Formula	Space group	System	Method	Remark	Result	expt.
Hf3Sn3S2Se10	Cm	-	r2SCAN+D3(BJ)	-	ρ_calc 6.313 g/cm^3; mean NN distance 2.619 angstrom; cell parameter a 13.90 angstrom; lattice constant b 11.26 angstrom; unit cell dimension c 6.594 angstrom; angle β between the conventional lattice vectors a and c 117.1 deg	-
CsKTi2O12I2	C2, #5	(001)-plane biaxial strain: +2.4%	evGW@r2SCAN	-	computed minimum direct energy gap 5.605 eV	-
Al5C3N	P6_3mc, #186	-	DFT (LDA)	-	formation energy per atom -0.4 eV/atom	-
Ti5WCo4	P4/mmm, #123	-	PET-OMat-S (machine-learned potential)	-	arithmetic mean of the Voigt and Reuss shear moduli 53.80 GPa; modulus of elasticity (Hill average) 145.0 GPa; c11 227.2 GPa; c12 148.1 GPa; c13 121.5 GPa; c33 200.1 GPa	-
Zn2CdTe3	Cmc21	-	DFT (r2SCAN)	-	minimum optical phonon frequency ω_min at the Γ point (imaginary modes negative) 36.34 cm⁻¹	-
α-Ga2O3	-	-	hybrid DFT (HSE06)	-	computed minimum direct energy gap 4.800 eV; median optical excitation energy 11.91 eV	smallest direct gap = 5.3 eV (α (corundum))
In2Ge3S3Te3	R3m, #160	-	rVV10	-	electronic density of states near the Fermi level (within about 0.4 eV) 0.264 states/eV per atom	-
Ga7As3Bi4	R3m, #160	-	DFT (r2SCAN)	-	formation energy per atom -0.1 eV/atom	-
Nb3VS6Se2	P3m1, #156	-	rVV10	-	ρ_calc 4.625 g/cm^3; mean NN distance 2.498 angstrom; cell parameter a 3.374 angstrom; unit cell dimension c 24.76 angstrom; ⟨dNN⟩ (Nb site, 6-fold coordination) 2.523 angstrom	-
Sr8SnPbO12	R-3, #148	-	DFT (PBEsol)	-	absorption edge at α = 10 μm⁻¹ 3.242 eV; optical reflectivity at a wavelength of 589 nm 13.92 %; refractive index n (λ = 589 nm) 2.190; extinction coefficient at 589 nm 0.000; refractive index n (λ = 193 nm) 2.266; extinction coefficient at 193 nm 0.807	-
TiCo5Al4	P4/mmm, #123	-	WC	doubtful: it includes the strain energy of another functional's geometry	formation energy per atom -0.6 eV/atom	-
InGa4N5	Cm	at 1.5 GPa	r2SCAN+rVV10	-	hole eff. mass (directional harmonic avg.) 0.356 mₑ	-
Zr2Pd2InP	I-42d, #122	(100)-plane biaxial strain: +0.75%	hybrid DFT (HSE06)	-	computed minimum direct energy gap 0.679 eV; median optical excitation energy 2.815 eV	-
VSn2PtSe8	P3m1, #156	under uniaxial strain of -0.8% in the [0001] direction	rVV10	-	magnetic moment 0.1 μ_B/atom	-
Ti5Ir	P4/mmm, #123	-	hybrid DFT (HSE06)	doubtful: it includes the strain energy of another functional's geometry	structural energy difference relative to the C2/m form 19.35 meV per atom	-
Pd9AuSn2	P-3m1, #164	-	hybrid DFT (HSE06)	-	computed electronic band gap 0.0 eV	-